Calculated properties

[ωB97M-V/SMD//B3LYP-D4 with no outer waters] aqueous [B(O2)(OH)3]²⁻, tetrahedral, singlet, ligand bound by 1 O; ligand, in any protonation state: peroxide: B–O(ligand) WBI = 0.73, lowest B–OH WBI = 0.75, WBI_max(B–OH) = 0.79
[ωB97M-V/SMD//B3LYP-D4 with no outer waters] [B(H3SiO4)(OH)3]⁻ anion in water, tetrahedral, singlet, ligand bound by 1 O, protonated at O ×3; ligand, in any protonation state: silicate: B–O(ligand) WBI = 0.73, lowest B–OH WBI = 0.73, WBI_max(B–OH) = 0.81